Within ωB97M-V/SMD//B3LYP-D4, the rupture of the Si–N bond of SiF3-N(SiH3)2 (a model cluster for silicon nitride) by a water molecule with the aid of the F⁻ anion in aqueous solution (3 additional explicit H₂O, etchant at 1 mol L⁻¹, associative reaction path) (remark: this method missed its lab check) is found to have a Gibbs free energy of the reactant complex relative to the separated reactants at 25 °C of 35.7 kJ/mol, a free energy of intermediate 1 (adduct) at 25 °C with respect to the separated reactants of -35.2 kJ/mol, a G(TS2) − ΣG(isolated reactants) for the Si–O bond-forming step at 25 °C of -17.5 kJ/mol, a Gibbs free energy change from the separated reactants to the second intermediate, an adduct, at 25 °C of -24.9 kJ/mol, a Gibbs energy of the third reaction intermediate (adduct) minus the summed Gibbs energies of the individual reactants at 25 °C of 18.7 kJ/mol and a free energy of the fourth transition state (Si–F bond breaking with hydrogen transfer) with respect to the isolated reactants at 25 °C of 28.6 kJ/mol. Within transition-state theory on HSE06-D3(BJ)//r2SCAN+rVV10, the reaction SiCl2(g) + H* → SiHCl2* (insertion in a surface bond) at a surface Si atom on Si(001)-(2×1)-H surface, one C atom located just below the surface reaction site (2.36 nm² surface cell) (remark: not checked against measurements) is found to have a log10 r (r in s⁻¹ per free site), from the gas phase at 1 Torr and 400 °C of 3.0, a log10 r (r in s⁻¹ per free site), from the gas phase at 1 Torr and 600 °C of 2.6, a log10 r (r in s⁻¹ per free site), from the gas phase at 1 Torr and 800 °C of 2.5, a log10 r (r in s⁻¹ per free site), from the gas phase at 1 Torr and 1000 °C of 2.4, a log10 of the rate constant in s⁻¹ from the adsorbed state at 400 °C of 8.1 and a log10 of the rate constant in s⁻¹ from the adsorbed state at 600 °C of 9.1. An H atom (neighbours Zn at 1.64 Å (which has 3 O), Zn at 1.73 Å (3 O); nearest O at 2.58 and 2.68 Å) at an O vacancy holding one H (charge 0; as H on metal; the missing O was bonded to 1 In and 3 Zn; nearest metals In at 1.9 Å, Zn at 1.9 Å, In at 2.4 Å, In at 2.6 Å and Zn at 3.2 Å) in amorphous In-Zn mixed oxide with a molar In-to-Zn ratio of 1:2 was studied in r²SCAN (remark: a learned potential made the glass; it may ionize in a larger cell; this form is never the stable one in HSE06), where its s-projected atomic spin population (PAW sphere) equals 0.003 electrons. atomic chlorine on hydrogen-terminated germanium (100) (2×1) with one hydrogen per dimer atom (0.78 adsorbates per nm²) was studied in RPBE-D3//r2SCAN+rVV10 (remark: not checked against measurements; a self-trapped state could be lower; the gap nearly closes, so it's sensitive to the cell and method), where its adsorption energy (negative if bound) equals -1.84 eV and its adsorption energy using one-half the total energy of free Cl2 as the zero equals -0.54 eV. Within RPBE//rev-vdW-DF2, RuF5 on Ru(0001) (remark: the same calculation in rev-vdW-DF2 missed its lab check) is found to have an adsorption energy E_ads (negative = bound) of -2.82 eV and a formation energy with Ru(s), HF(g) and H2(g) as reference states of 1.34 eV. Within r2SCAN+rVV10 on rev-vdW-DF2 geometries, an ordered monolayer of the thiol C6H5F9S (R-SH → RS* + H*, R = 1H,1H,2H,2H-perfluorohexyl, H* on a surface anion) on uncoated Cu2O(111) substrate (remark: not checked against measurements; a non-stoichiometric surface may be more stable; a small difference, which magnifies errors; at one density or more, includes a rearrangement of the surface) is found to have a reaction energy ΔEr per molecule inserted into the monolayer (from 1.61 to 2.15 molecules/nm², negative if downhill) of -2.6 eV and a reaction energy ΔEr per molecule inserted into the monolayer (from 2.15 to 3.23 molecules/nm², negative if downhill) of -1.9 eV. Within DD-PBE0, interstitial H in amorphous In-Ga-Zn-O with an In:Ga:Zn atomic ratio of 5:1:6 (averaged over sites) (remark: a learned potential made the glass; not checked against measurements) is found to have a lowest barrier for a single proton hop to another O in the +1 charge state of 0.62 eV. A Zn atom (bonded to 4 O; 2.89 Å from the defect) at interstitial H (charge -1; as a hydroxyl; nearest metals Zn at 2.4 Å, Zn at 2.4 Å, Zn at 2.6 Å, In at 2.6 Å and In at 2.7 Å) in amorphous In-Ga-Zn oxide (In:Ga:Zn = 3:1:2) was studied in r²SCAN (remark: such values missed their lab check; a learned potential made the glass; it may ionize in a larger cell; metals trap two of the electrons, and in HSE06 such forms are almost never as stable as charge +1; the sign means little, as η is near 1), where its C_Q (e²qQ/h) of ⁶⁷Zn equals 24.4 MHz and its quadrupolar asymmetry parameter ηQ equals 0.99. Within HSE06 on r2SCAN geometries, one impact of a neutral 5 eV Cl atom on fluorinated monoclinic HfO2(-111), with 18.3 F per nm² (incident along the normal, on a line that passes 1.14 Å from F 1.0 Å above the top and 1.30 Å from Hf 0.5 Å below the top, slab at 0 K, at the moment of the greatest force on the projectile) (remark: not checked against measurements; one trajectory, not a mean) is found to have a P.E. w.r.t. the resting slab and a non-interacting projectile of 1.55 eV. An O self-interstitial (O_i) in InGaZnO4 (space group No. 10) (Ga and Zn ordered in rows, charge +1, spin 1/2, about Cs symmetry, nucleus: In with 6 O at 2.14 to 2.26 Å, 5.71 Å from the atom with the most spin, mean of 2 alike) was studied in HSE (remark: the state is in doubt; the isotropic part lacks core polarization), where its smallest-magnitude principal component of the indium-115 hyperfine interaction equals -7.33 MHz, its A(¹¹⁵In) principal value (second largest in magnitude) equals -8.82 MHz and its ¹¹⁵In hyperfine A-tensor eigenvalue with the largest absolute value equals -8.94 MHz. A Pt atom occupying a Ga lattice site (Pt_Ga) in GaN (charge 0, spin 3/2, about C3v symmetry, nucleus: N with 3 Ga at 1.93 to 1.94 Å and 1 Pt at 2.10 Å, 2.1 Å from the atom with the most spin, mean of 4 alike) was studied in DD-PBE0 on HSE06 geometries, where its isotropic part of the nitrogen-14 hyperfine tensor equals 9.83 MHz, its dipolar hyperfine coupling T of ¹⁴N (A∥ = A_iso + 2T) equals 3.20 MHz, its ¹⁴N nuclear quadrupole coupling constant equals 1.17 MHz and its site spin magnetisation (Voronoi-cell integration) equals 0.291 electrons. An In atom (bonded to 6 O; 2.66 Å from the defect) at interstitial H (charge -1; as a hydroxyl; nearest metals In at 2.6 Å, Ga at 2.7 Å, In at 2.7 Å, In at 2.7 Å and In at 2.8 Å) in amorphous In-Ga-Zn oxide (In:Ga:Zn = 10:1:1) was studied in LAK on r2SCAN geometries (remark: such values missed their lab check, which had only other elements; a learned potential made the glass; it may ionize in a larger cell; metals trap two of the electrons, and in HSE06 such forms are almost never as stable as charge +1), where its ¹¹⁵In quadrupolar coupling constant C_Q equals 201 MHz. Within rev-vdW-DF2, the reaction SiHI* → SiH* + I* on Si-terminated ZrSi2(021) (axes c < a < b) (remark: this method missed its lab check) is found to have an activation energy from the adsorbed reactant of 0.13 eV. A C atom (in C8H11O2Si; bonded to 3 H and O; one of 2 alike) of reacted SiPh(OMe)3 (split into C8H11O2Si (on O) and CH3O (on Si)) on dried a-SiO2 with strained, exposed Si atoms and 1.4 free OH groups per nm² (adsorbate coverage of 0.69 per nm²) was studied in HSE06 ΔSCF on r2SCAN+rVV10 geometries (remark: its lab check passed, but had no case like this; one small patch, and a learned potential made the glass; the surface is metastable, as it has a lower form; other products may be lower), where its binding energy Eb of the carbon 1s level with respect to the vacuum level of the surface without adsorbates (calibrated to one measured line) equals 291.34 eV. Mg-substituted wurtzite ZnO (66.7% cation-site substitution) (film orientation (0001), -3% biaxial strain, single quasi-random Mg32Zn16O48 supercell, mono-domain) was studied in r2SCAN+rVV10, where its clamped-ion contribution to the piezoelectric constant e33 equals -0.38 C/m², its piezoelectric tensor component e33, internal-displacement contribution equals 1.53 C/m² and its clamped-ion elastic stiffness constant c33 equals 321 GPa. Within r2SCAN-D4//ωB97X-D3(BJ), the gas-phase dipolar dissociation e⁻ + Co(CO)(NO)(PH3) → Co(NO)(PH3)⁻ + CO⁺ + e⁻ (remark: not checked against measurements) is found to have a thermochemical onset at 0 K of 15.16 eV. Within scalar-relativistic CCSD(T), a free pair of neutral indium and tin atoms (lowest state found, head-on (180° c.m. scattering), c.m. energies) (remark: not checked against measurements) is found to have a minimum interatomic separation R_min in a collision at 1 eV of 2.128 Å, a minimum interatomic separation R_min in a collision at 3 eV of 1.991 Å, a minimum interatomic separation R_min in a collision at 10 eV of 1.762 Å, a minimum interatomic separation R_min in a collision at 30 eV of 1.513 Å and a minimum interatomic separation R_min in a collision at 100 eV of 1.236 Å. Within ωB97M-V//ωB97X-D3(BJ), the NO⁻ + Fe DEA channel of gaseous Fe(NO) (remark: not checked against measurements; a ground state's spin is unsure; spin-contaminated) is found to have a thermochemical onset at 0 K of 0.69 eV. Li5Tl2 (space group No. 166) (r2SCAN-relaxed structure) was studied in r2SCAN + Boltzmann transport with a constant mean free path (remark: not checked against measurements), where its three-axis-averaged transverse orbital Δρ/ρ(0) at Bℓ = 100 T nm (ℓ the mean free path) equals 1.3 %, its three-axis-averaged transverse orbital Δρ/ρ(0) at Bℓ = 1000 T nm (ℓ the mean free path) equals 39 %, its longitudinal orbital magnetoresistance Δρ/ρ at Bℓ = 100 T nm, averaged over three axes equals 0.51 % and its longitudinal orbital magnetoresistance Δρ/ρ at Bℓ = 1000 T nm, averaged over three axes equals 16 %. An Al atom occupying a Mo lattice site (Al_Mo) in MoC (space group No. 187) (chemical potentials bounded by the elemental phases or spontaneous vacancy formation, competing compounds not considered) was studied in PBEsol on r2SCAN geometries (remark: not checked against measurements), where its solution energy of Al under Mo-rich conditions, relative to bulk Al equals 2.90 eV and its solution energy of Al under C-rich conditions, relative to bulk Al equals 2.45 eV. Within B2GP-PLYP-D3(BJ)//ωB97X-D3(BJ), the capture of a free electron by vapor-phase SiF3(NiPr2) with dissociation to SiF3⁻ + NiPr2 (remark: not checked against measurements) is found to have a thermochemical onset at 0 K of 2.18 eV. Within RPBE on r2SCAN geometries, Ir on Zr's site at the I2 stacking fault on (0001) in Zr (space group P63/mmc) (remark: not checked against measurements; the reference site may not be converged; a lower structure may be missing) is found to have an E_seg at the site nearest the fault plane, negative for binding of -0.247 eV and a minimum segregation energy among sites near the fault, negative if attractive of -0.309 eV. Within r2SCAN on r2SCAN+rVV10 geometries, a C atom (in C6H5S; bonded to 2 C and S) of reacted PhSH (split into C6H5S (on Zr) and H (on O)) on OH-terminated m-ZrO2(-111) (4.5 bridging OH nm⁻²) (adsorbate coverage of 0.75 per nm²) (remark: other products may be lower) is found to have a Q_Bader of C (ground state) of -0.20 e, a Bader charge of C with the core hole (hole charge included) of -1.22 e and a Bader electrons gained by the adsorbate upon core-hole creation (overestimates the charge transfer) of 0.17. Within ωB97M-V//ωB97X-D3(BJ), the gas-phase dissociation Ni(CO)3(thf)⁺ → Ni(CO)2(thf)⁺ + CO (thf: tetrahydrofuran) (remark: not checked against measurements; far from the other functionals; the double hybrid and the other functionals disagree) is found to have a dissociation energy D_0 of 0.60 eV. Within GGA-PBEsol, anatase TiO2 ((112) film at +2% biaxial strain, space group C2/c, the ideal anatase cell's axes a ≤ b) (remark: the same calculation in r2SCAN+rVV10 missed its lab check; r2SCAN+rVV10 missed a lab check of how strain shifts anatase's soft mode) is found to have a soft-mode frequency along the a axis of 212 cm^-1, a frequency of the b-polarised soft phonon of 212 cm^-1, an ω_soft (E ∥ c) of 315 cm^-1, a soft-mode share of the a-axis lattice permittivity of 0.47, a fractional soft-mode contribution to ε_ion along b of 0.47 and a fractional soft-mode contribution to ε_ion along c of 0.96. Within RPBE ΔSCF on r2SCAN+rVV10 geometries, a Cl atom (in Cl4Mo; bonded to Mo, and to Rh of the surface; one of 2 alike) of the adsorbed product of the step MoCl5 → MoCl4* + Cl* on bare Rh(111) surface (adsorbate coverage of 1.01 per nm²) (remark: not checked against measurements; the product may have lower forms) is found to have a Cl 2p3/2 BE shift (after adding the work function of the surface without adsorbates, reference: Cl attached to H in HCl vapor) of -3.97 eV. Within r2SCAN+rVV10, the reaction P-O + HF → P-F + H-O of one molecule with one P-O bond in P-doped amorphous SiO2 (PSG) with eight Si atoms for every P atom (simulation cell Si32P4O74) (at one 1.55 Å bond picked as typical, with the attacked P bonded to 4 O, and the leaving O to 1 P and 1 Si at an angle of 147° to the bond, before the molecule comes) (remark: the glass is a bond-switching model) is found to have a Bader charge on P at the site of attack of 3.77 e and a leaving O Bader charge of -1.60 e. gaseous Fe(C4H6)(CO) (name: (butadiene)(carbonyl)iron) was studied in B2GP-PLYP-D3(BJ)//ωB97X-D3(BJ) (remark: not checked against measurements), where its adiabatic ionization energy equals 6.57 eV. Within RPBE//r2SCAN+rVV10, the reaction SiH2Cl* → SiHCl* + H* (decomposition of an adsorbed fragment; the group's H moves to a surface Si atom that is three or more bonds from its site, and its Si atom bonds to a surface Si atom that is two bonds from its site) at the two atoms of one dimer (Si-SiH2Cl and Si-Cl) on otherwise bare Si(001)-(2×1) with one P atom immediately beneath the site (2.36 nm² surface cell) (remark: not checked against measurements; a bare dimer is flat rather than buckled in some state; its electronic state is in doubt) is found to have an energy of reaction of -0.08 eV and an E_rxn to the product, at the best site located of -1.01 eV. an isolated pair of neutral Y and Sb atoms (lowest electronic state found) was studied in scalar-relativistic r2SCAN, where its energy of the next electron configuration found above the lowest at 1.4 Å separation equals 0.67 eV, its energy of the next electron configuration found above the lowest at 1.5 Å separation equals 0.56 eV, its energy of the next electron configuration found above the lowest at 1.6 Å separation equals 0.30 eV, its energy of the next electron configuration found above the lowest at 1.8 Å separation equals 0.04 eV, its energy of the next electron configuration found above the lowest at 2 Å separation equals 0.20 eV and its energy of the next electron configuration found above the lowest at 2.2 Å separation equals 0.49 eV. the gas-phase reaction MgCp(NH2) → MgCp + NH2 was studied in a collision-limit estimate on ωB97M-V//PBE0-D3(BJ) (remark: not checked against measurements), where its upper-bound log10 k(p→∞) at 200 °C, with k in s⁻¹ equals -23.3, its upper-bound log10 k(p→∞) at 300 °C, with k in s⁻¹ equals -16.4 and its upper-bound log10 k(p→∞) at 400 °C, with k in s⁻¹ equals -11.5. Within HSE06 ΔSCF, a Si atom (bonded to 4 O at 1.60 to 1.64 Å; 2.9 Å into the amorphous SiO2 from the Si/SiO2 interface at the channel's upper face) in a stack of HfO2/SiO2/Si(001) (remark: atoms' shifts narrowly missed their lab check; one small model of the interface; the frozen core made Si's shifts 12% too large in test molecules; includes this model's interface dipole) is found to have a ΔBE(Si 2p) vs. the mean in the Si interior of 3.98 eV.